DFT results

We ran AM05 on the neutral V_{Ba} defect in ordered Ba₀.₅Sr₀.₅FeO₃ (P4/mmm) (40-atom simulation cell, with respect to the elemental phases) (remark: doubtful: it includes the strain energy of another functional's geometry) and found that its defect formation energy is 8.61 eV. We ran HSE06 on the neutral V_{Zr} defect in SrZrPd₂ (P4/mmm) (32-atom simulation cell, with respect to the elemental phases) (remark: doubtful: it includes the strain energy of another functional's geometry) and found that its defect formation energy is 2.86 eV. We ran r2SCAN on the neutral Wᵢ defect in TaWMoP₃ (R3) (24-atom simulation cell, with respect to the elemental phases) and found that its defect formation energy is 8.24 eV. We ran PET-OMat-S (machine-learned potential) on the neutral V_{Al} defect in CeAl₂Ge₂ (P3̄m1) (30-atom simulation cell, with respect to the elemental phases) and found that its defect formation energy is 0.73 eV. When the neutral Hᵢ defect in TaIrCoAl (R3m) (32-atom simulation cell, with respect to the elemental phases) is calculated with PBEsol, the defect formation energy is 0.63 eV. When the neutral Ga_{In} defect (site 2 of 2) in ordered In₀.₃₇₅Ga₀.₆₂₅As (Fmm2) (32-atom simulation cell, with respect to the elemental phases) is calculated with PBEsol, the defect formation energy is -0.22 eV. When the neutral La_{Cu} defect (4-fold site) in LaCu₇O₁₂ (Im3̄) (40-atom simulation cell, with respect to the elemental phases) is calculated with r2SCAN+D3(BJ), the defect formation energy is -5.53 eV. We ran PET-OMAD-S (machine-learned potential) on a neutral Ir vacancy (site 3 of 3) in Ir3Rh (C2/m) (32-atom cell, Ir-rich) and found that its defect formation energy is 1.95 eV.